Simulation summary

ordered Ge0.75Si0.25 (space group P-1) / DFT (PBE) / lattice constant a: 4.024 Å / b: 6.962 Å / c-axis length: 13.33 Å
intermetallic Sc3Al (space group Pm-3m) / DFT (PBEsol) / lattice constant a: 4.373 Å / density: 3.215 g cm⁻³ / nearest-neighbor distance averaged over all atoms: 3.092 Å / shortest interatomic distance d_min: 3.092 Å
barium titanate (space group Cmm2), chlorine at the oxygen position (6-fold site), +2.4% (110) epitaxial strain, dopant fraction 1/18 / DFT (PBE) / lattice constant a: 5.718 Å / b: 5.773 Å / c-axis length: 4.304 Å / mean dopant–neighbour distance over the 2 closest atoms: 2.414 Å / relative variation of the volume per atom: 2.493 %
Ga5AlN3P3 (space group P3m1), oxygen at the nitrogen position (next to 4 Ga), 1 in every 12 substituted / DFT (r2SCAN) / lattice constant a: 3.524 Å / c-axis length: 17.30 Å / mean dopant–neighbour distance over the 4 closest atoms: 2.149 Å / relative variation of the volume per atom: 0.907 %
vanadium nitride (space group P63/mmc) / DFT (PBE) / lattice constant a: 2.754 Å / c-axis length: 5.303 Å / density: 6.194 g cm⁻³ / nearest-neighbor distance averaged over all atoms: 2.070 Å / shortest interatomic distance d_min: 2.070 Å [lab value: VN (rocksalt, Fm-3m): density = 6.04 g/cm³ (X-ray density)]
GeYSbTe4, phosphorus at the tellurium position (next to 3 Ge and 3 Sb) in a sheet, 1 in every 16 substituted / DFT (PBE) / lattice constant a: 4.275 Å / out-of-plane distance between the outermost atoms: 10.81 Å / mean dopant–neighbour distance over the 6 closest atoms: 2.836 Å / ΔA_atom/A_atom: -1.945 %
SnSiO4 (space group I41/amd), Ta substituting for Sn, 25% Ta / DFT (PBE) / lattice constant a: 6.624 Å / c-axis length: 6.113 Å / mean dopant–neighbour distance over the 8 closest atoms: 2.142 Å / relative variation of the volume per atom: 1.618 %
CdZnTe2 (space group P1) / DFT (r2SCAN) / lattice constant a: 4.460 Å / b: 7.741 Å / c-axis length: 7.792 Å
WHfS2Te2 (space group P3m1), bismuth at the tellurium position (next to 3 W), 1 in every 8 substituted / rVV10 / lattice constant a: 3.556 Å / c-axis length: 13.35 Å / mean dopant–neighbour distance over the 3 closest atoms: 2.942 Å / relative variation of the volume per atom: 0.751 %
spinel magnesium gallate / DFT (PBE) / lattice constant a: 8.457 Å [lab value: a = 8.286 Å (spinel, single crystal)]
ordered Ga0.875Al0.125As (space group Pm), tellurium at the arsenic position (site 1 of 6), 1 in every 16 substituted / DFT (r2SCAN) / lattice constant a: 6.626 Å / b: 8.085 Å / c-axis length: 6.961 Å / mean dopant–neighbour distance over the 4 closest atoms: 2.696 Å / relative variation of the volume per atom: 2.381 %
Cd3In2SnO8 (space group P1) / DFT (PBEsol) / lattice constant a: 3.481 Å / b: 6.283 Å / c-axis length: 9.359 Å